Simulation summary

periclase (MgO), F-N pair (F_O–N_O) by r2SCAN meta-GGA => charge-state transition level (+/2+) referenced to the VBM -0.03 eV, charge-state transition level (0/+) referenced to the VBM 1.31 eV
CdInSbTe (#160), substitutional C impurity at the Sb site (C_Sb) by DD-RSH-CAM => charge-state transition level (−/0) referenced to the VBM 0.03 eV, charge-state transition level (−/0) under the CBM 0.95 eV
NbS3-I (P-1), O on S's site, site 2i at 0.38 0.38 0.19 by r2SCAN+rVV10 with HSE06 band edges => charge-state transition level (+/2+) referenced to the VBM 0.34 eV, charge-state transition level (+/2+) under the CBM 0.75 eV, charge-state transition level (0/+) referenced to the VBM 0.70 eV, charge-state transition level (0/+) under the CBM 0.40 eV, charge-state transition level (−/0) referenced to the VBM 0.92 eV, charge-state transition level (−/0) under the CBM 0.17 eV
ScNbO4 (Pnc2), Zr on Sc's site by r2SCAN with HSE06 band edges (remark: further charges may be stable) => charge-state transition level (0/+) referenced to the VBM 4.17 eV, charge-state transition level (0/+) under the CBM 0.75 eV
cubic In₂O₃, Si-vacancy pair (Si_In–V_In) by PBE0 (remark: the host may rearrange around Si_In–v_In(+1)) => charge-state transition level (2−/+) referenced to the VBM 2.31 eV
HgZn₂S₃ (#43), antisite S on the Hg sublattice (S_Hg) by HSE06 hybrid DFT => charge-state transition level (+/2+) referenced to the VBM 0.00 eV, charge-state transition level (+/2+) under the CBM 2.10 eV, charge-state transition level (0/+) referenced to the VBM 0.63 eV, charge-state transition level (0/+) under the CBM 1.48 eV, charge-state transition level (2−/0) referenced to the VBM 1.69 eV, charge-state transition level (2−/0) under the CBM 0.41 eV
Cs₃AsS₄ (#62), Cs vacancy (V_Cs), 4c site (0.16, 0.25, 0.09) by r2SCAN+rVV10 with HSE06 band edges (remark: further charges may be stable) => charge-state transition level (−/0) referenced to the VBM 1.09 eV, charge-state transition level (−/0) under the CBM 2.38 eV
Mg₃HgSe₄ (#215), H interstitial (Hᵢ) by DD-RSH-CAM => charge-state transition level (−/+) referenced to the VBM 2.46 eV, charge-state transition level (−/+) under the CBM 0.57 eV